DFT results

According to PBE0-D3(BJ) on r²SCAN+rVV10 geometries, the reaction Ti-O + HCl → Ti-Cl + H-O of one molecule with one Ti-O bond in TiO2 with an amorphous structure (one typical bond, r = 2.02 Å, θ(Ti–O–Ti) = 101°/138° to it, nearest neighbors of attacked Ti: 6 O, of leaving O: 3 Ti) (remark: the same calculation in r2SCAN+rVV10 missed its lab check on reaction energies; a learned potential made the glass; other bonds change too; the search is unsure in glasses with a metal; the molecule splits at another bond first; the attacked bond doesn't fully break) has a ΔE_rxn (vs. free molecule + empty glass, negative = favourable) of 1.05 eV.

According to PBEsol on HSE06 geometries, a Ni substitutional on Zr (Ni_Zr) in monoclinic ZrO2 in #14 (charge 0, spin 1, about C1 symmetry, nucleus: O with 1 Ni at 1.87 Å and 2 Zr at 2.06 to 2.14 Å, 1.87 Å from the atom with the most spin) (remark: a lower, rearranged state exists; not a gapped ground state in this method) has an a_iso(¹⁷O) of -5.00 MHz, an anisotropic ¹⁷O hyperfine coupling constant b (A∥ = a + 2b) of -1.09 MHz, a CQ(¹⁷O) of -5.88 MHz and a Voronoi spin population of the atom of 0.010 electrons.

At the r²SCAN ΔSCF on r²SCAN+rVV10 geometries level, a surface Ge atom (bonded to 3 Ge, and to N of the adsorbate; 0.4 Å below the adsorbate-free surface's top heavy atom) beside the adsorbed product of the step SiH(NMe2)3 → SiH(NMe2)2* + NMe2* on bare Ge(100) slab with p(2×2) dimer buckling (at a coverage of 0.78/nm²) (remark: its lab check passed, but had no case like this; a 3p hole stands in for the 3d one; the product may have lower forms) shows a Ge 3d5/2 BE (vs. E_vac of the adsorbate-free surface, one-point calibration to experiment) of 33.78 eV, a ΔEB(Ge 3d5/2) relative to the substrate line of -0.02 eV, an initial-state Ge 3d5/2 chemical shift referenced to the substrate signal of -0.21 eV and a final-state relaxation term in BE(Ge 3d5/2) − BE(substrate Ge 3d5/2) of 0.19 eV.

According to r²SCAN+rVV10 on rev-vdW-DF2 geometries, an ordered monolayer of the alcohol C4H10O (R-OH → RO* + ½ H2, R = butyl) on bare Pt(111) (remark: not checked against measurements; a small difference, which magnifies errors) has an energy change per molecule added on taking the packing density from 3.75 to 4.28 per nm² (negative if energy is released) of 0.5 eV and an energy change per molecule added on taking the packing density from 4.28 to 5.00 per nm² (negative if energy is released) of -0.1 eV.

At the PBEsol on rescaled r²SCAN geometries (VASP) level, W on Sc's site at the antiphase boundary on (111) in Al3Sc in Pm-3m (with a shift of 1/2[1-10], relative to its site in the bulk) (remark: not checked against measurements; the reference site may not be converged) shows a site energy ΔE with a coordination shell of 11 Al and 1 Sc, 1.2 Å from the central plane of the planar defect of -0.829 eV and a site energy at 3.5 Å from the fault center with 12 Al neighbors of -0.181 eV.

At the r²SCAN ΔSCF on r²SCAN+rVV10 geometries level, a surface N atom (bonded to 2 H, O and Hf; donating an H bond to F; 0.2 Å above the adsorbate-free surface's top heavy atom) beside reacted ClF3 (split into ClF (with no bond to the surface) and 2 × F (on Hf)) on monoclinic HfO2(001) after amination, with bridge-bonded NH2 at 3.8 nm⁻² and bridge-bonded OH at 3.8 nm⁻² (at a coverage of 0.95/nm²) (remark: its lab check passed, but had no case like this; the surface is metastable, as it has a lower form; other products may be lower; less sure, as electrons probably drifted into a level that the hole pulls down) shows a N 1s BE (vs. E_vac of the adsorbate-free surface, one-point calibration to experiment) of 405.75 eV.

According to ωB97X-D3(BJ), Rh(CH2CHCH2)(CO) + SiH2Cl2 → Rh(CH2CHCH2)(SiH2Cl)Cl(CO) (gas phase, oxidative addition) (remark: an atom bridges the metal and another atom in the product) has a S(products) − S(reactants) at 298 K and 1 bar of -176.1 J/(mol K) and a zero-point energy difference (products minus reactants) of 5.5 kJ/mol.

At the LC-ωPBE-D3(BJ)/SMD//B3LYP-D4 level, the aqueous cleavage of the Si-C bond of Si(OH)3-C6H5 (a cluster model of a low-k film, as made or after a plasma) by F⁻ (microsolvated by 3 extra waters, 1 mol/L etchant, associative route) (remark: this method missed its lab check; the change with temperature is unreliable) shows a log10 of the Eyring rate constant per bond (s⁻¹) at 80 °C and 1 M etchant of -11.1.

According to rev-vdW-DF2//r²SCAN+rVV10, a neutral Zn atom on Ga's site in GaP(110) clean surface (surface supercell of 1.25 nm²) (remark: r2SCAN+rVV10 missed its lab check) has a segregation energy, 6th atomic layer → first (top) atomic layer (negative = favourable) of -0.09 eV, a 6th-to-2nd-layer segregation energy, negative when segregation is favoured of 0.01 eV, a segregation energy from the 6th to the 3rd atomic layer, negative if favorable of -0.02 eV and an E(layer 4) − E(layer 6) of -0.01 eV.

According to harmonic transition-state theory on r²SCAN+rVV10//rev-vdW-DF2, the reaction Si2Cl6* → 2 SiCl3* on Si-terminated CoSi2(111) precovered with 16.1 Si per nm² (A = 1.12 nm²) (remark: the same calculation in rev-vdW-DF2 missed its lab check on clean surfaces' barriers; a lower path, on which other bonds change too, may exist; only an estimate, as no saddle converged; may be too fast, as any rise to the separated fragments isn't counted) has a 200 °C forward rate constant, log10(k/s⁻¹) of -3.5, a 300 °C forward rate constant, log10(k/s⁻¹) of -0.6, a 400 °C forward rate constant, log10(k/s⁻¹) of 1.4 and a log10 of the probability of reaction per surface impingement from the gas at 300 °C of -13.8.

At the r²SCAN level, a Ga atom (bonded to 4 O; 3.37 Å from the defect) at an O vacancy (charge +2; the missing O was bonded to 3 Ga; nearest metals Ga at 2.0 Å, Ga at 2.1 Å, Ga at 2.7 Å, Ga at 2.7 Å and Zn at 3.2 Å) in amorphous Ga-Zn oxide (Ga:Zn = 5:1) (remark: not checked against measurements; a learned potential made the glass; without the cell's charged background, about 0.2 eV higher per unit of positive charge; with the core hole its sign may differ) shows a Ga 1s XPS binding energy shift (initial-state approximation) referenced to the mean of all Ga sites in the defect-free film of -0.31 eV and an initial-state Ga 1s core-level shift (CLS) from the same atom's binding energy in the pristine structure of -0.10 eV.

At the HISS level, an Al substitutional on Sc (Al_Sc) in cubic Sc2O3 in #206 (Sc site in a shell of 6 O, mean radius 2.12 Å, charge states +1 and 0 with net moments of 1 μB and 0 μB respectively, the 0 state being metastable) (remark: from an extrapolated curve; such barriers missed their lab check, and real ones can be far lower) shows an Eb (Marcus), electron capture, q = +1 of 2.20 eV, a classical barrier for hole capture at charge state 0 (configuration-coordinate diagram) of 0.03 eV and a Marcus barrier for valence-band hole capture by the 0 charge state of 0.02 eV.

At the rev-vdW-DF2 level, the band of the Si-O stretch of OH bonded to Si (mixed with the bend of OH bonded to Si; motion of the slab's own bonds; the lower in wavenumber of 2 such; one mode per cell) at the reacting site before the step O-MoOCl3* + H → O-MoOCl2* + HCl (earlier: MoOCl4 binds at O-H and loses Cl as HCl) on α-cristobalite SiO2(101) with 4.9 single silanols per nm² (1.6 nm² cell) (remark: such values missed their lab check in r2SCAN+rVV10; less sure, as it couples to atoms that were held) shows a harm. freq. of 850 cm⁻¹.

According to r²SCAN, an O atom (bonded to 4 In at 2.10 to 2.31 Å) in glassy In2O3 (defect-free quenched configuration #6) (remark: such values missed their lab check; a learned potential made the glass) has a ¹⁷O QCC (C_Q) of 2.07 MHz and an electric-field-gradient (EFG) asymmetry η of 0.52.

According to r²SCAN+rVV10, a CuInP2S6-type monolayer of CuScP2Se6 (in a form with the mobile ion in the middle plane, moved towards the phosphorus, on the polar form's lattice) (remark: not checked against measurements) has an E_rel (reference: polar phase) of 15.33 meV per 10-atom cell.

At the harmonic transition-state theory on r²SCAN+rVV10//rev-vdW-DF2 level, WCl6* dissociation into WCl5* and Cl* on the Si-terminated (112) surface of tetragonal WSi2 with 7.2 preadsorbed H atoms per nm² (A = 1.24 nm²) (remark: the same calculation in rev-vdW-DF2 missed its lab check on clean surfaces' barriers; the layer rearranges into a higher form than its reference, and a lower one may exist; a ligand has nearly left the adsorbed molecule; no saddle, and the path may rise further; may be too fast, as any rise to the separated fragments isn't counted) shows a 200 °C forward rate constant, log10(k/s⁻¹) of 10.5, a 300 °C forward rate constant, log10(k/s⁻¹) of 10.8 and a 400 °C forward rate constant, log10(k/s⁻¹) of 11.1.

At the PBEsol level, polar orthorhombic (Pca21) ZrO2 with Gd on 12.5% of the cation sites and compensating vacancies on 3.12% of the O sites ((001) film at +2% biaxial strain, one quasi-random Zr28Gd4O62 cell, single domain, axis 1 the long one and 3 along the polarization as counted from fluorite) (remark: not checked against measurements; a more distorted form of the stress-free polar phase is lower) shows a stiffness tensor element c44 of 66 GPa, a stiffness tensor element c55 of 52 GPa and a stiffness tensor element c66 of 79 GPa.

According to HISS, Cl occupying the oxygen site in underdense a-InGaZnO4 (ρ = 5.24 g cm⁻³) (site-averaged) (remark: a learned potential made the glass; not checked against measurements; only 4 of 8 sites gave a value; a lower hop is often missed; one hop doesn't show how mobile it is; the sites that gave a value needn't be typical) has a minimum single-hop activation energy for Cl migration, q = +1 of 1.66 eV.

According to r²SCAN, interstitial F at the coincidence interface of Al-terminated θ-CuAl2(001) with Ti(0001) (one solute atom per 1.08 nm², matched at 3:15 surface cells, rotated by 15°, Ti strained by 0.1% and -3.6%) (remark: not checked against measurements; an idealized interface, with no sites tried inside the Ti; the partner has distorted; may depend strongly on the coverage; the host has moments that may be an artifact; the interface was relaxed in a higher electronic state) has an energy of the solute at its most stable segregation site minus that at an interstitial site in bulk CuAl2 of -0.66 eV.

At the r²SCAN on HSE06 geometries level, a Mn substitutional on Ga adjacent to a Ge substitutional on Ga (Mn_Ga–Ge_Ga) in hexagonal GaN (charge 0, spin 5/2, about C1 symmetry, nucleus: Ga with 4 N at 1.90 to 1.96 Å, 3.18 Å from the atom with the most spin) (remark: the isotropic part lacks core polarization; in a test radical the isotropic part was over 25% off the all-electron value) shows a Fermi contact term for ⁶⁹Ga of 10.8 MHz and a Ga-69 dipolar hyperfine constant A_dip (A∥ = A_iso + 2A_dip) of 0.57 MHz.

At the rev-vdW-DF2//r²SCAN+rVV10 level, the reaction Zn(CH3)2(g) → ZnCH3* + CH3* (dissociative adsorption; ZnCH3 goes to the As atom and CH3 to the In atom) at two bonded surface atoms (bare In and bare As) on InAs(110) clean surface (surface supercell of 1.57 nm²) (remark: r2SCAN+rVV10 missed its lab check on barriers) shows an activation energy with respect to the adsorbed reactant of 0.37 eV, a transition-state energy relative to the separated reactants of -0.16 eV, a reverse barrier height Eb,rev of 0.67 eV and an overall activation energy, largest rise from any state to a later one of 0.37 eV.

At the HSE06 level, Te on P's site next to a vacancy of Ga in zinc-blende GaP in F-43m (charge +1, spin 3/2, about C3v symmetry, nucleus: P with 4 Ga at 2.36 Å, 3.79 Å from the atom with the most spin, mean of 6 alike) (remark: the ground state is unsure; the isotropic part lacks core polarization) shows a weakest principal phosphorus-31 hyperfine coupling of 4.36 MHz, a median-magnitude eigenvalue of A(³¹P) of 4.66 MHz and a largest-magnitude principal value of the ³¹P hyperfine tensor of 23.4 MHz.

According to harmonic transition-state theory on rev-vdW-DF2, H2(ads) → 2 H(ads) on Al-terminated RuAl(100), Al precoverage 14.9 nm⁻² (A = 1.07 nm²) (remark: this method missed its lab check on clean surfaces' barriers; the layer is metastable) has a 200 °C forward rate constant, log10(k/s⁻¹) of 4.3, a 300 °C forward rate constant, log10(k/s⁻¹) of 5.2, a 400 °C forward rate constant, log10(k/s⁻¹) of 5.9, a lg(k_rev/s⁻¹) at 300 °C, site-normalised, unit coverages of 5.7 and a log10 of the probability of reaction per surface impingement from the gas at 300 °C of -6.2.

At the r²SCAN+rVV10 level, Ti-alloyed polar Pca2₁ Hf0.25Zr0.75O2 with Ti on 6.25% of cation sites (zero stress, single Zr23Hf7Ti2O64 SQS, single domain, axis 1 ∥ long axis, axis 3 ∥ P (fluorite reference)) (remark: not checked against measurements) shows a piezoelectric stress constant e33 of -1.95 C m⁻², a piezoelectric stress constant e31 of -2.59 C m⁻², a piezoelectric stress constant e32 of -2.27 C m⁻², a piezoelectric stress constant e15 of -0.45 C m⁻² and a piezoelectric stress constant e24 of 0.69 C m⁻².